Calculated properties

* B/P co-doped amorphous silica (3 B and 2 P per 14 Si, Si28B6P4O75 supercell), one NH3 molecule, site: bottleneck of one cell, ring atoms: 5 Si, 1 B, 1 P, 7 O, center to nearest atom of undisturbed glass: 2.14 Å, closest contact: H–O 2.12 Å: rev-vdW-DF2 on r2SCAN+rVV10 geometries (remark: not checked against measurements; the glass is a bond-switching model; a lower path may be missing) overall permeation barrier along the optimal minimum-energy path (MEP) through the glass, referenced to the isolated gas species 0.41 eV, migration energy Em (deepest site to the peak of the lowest-barrier path across the glass) 1.39 eV